{"compound": "elementary silicon diffusion step along the O–Si⁴⁺–O linkage in model A of the Si(001)–SiO2 boundary with +0.7% applied strain (around site 19, Si–O–Si = 144° and 155°)", "method": "HSE06 (VASP, on relaxed structures, cutoff ev: 600, fock grid: Normal, force limit: 0.015, mesh: 3)", "site energy difference (final site minus initial site) [eV]": 1.19}
{"compound": "Ge hopping along Si¹⁺-Si¹⁺-O at a Si(110)/SiO2 interface, model D (entry 15: Si-Si 2.33 Å, Si-O-Si 128°)", "method": "DFT-HSE06", "remark": "the structure didn't stay intact", "site energy difference (final site minus initial site) [eV]": 0.870}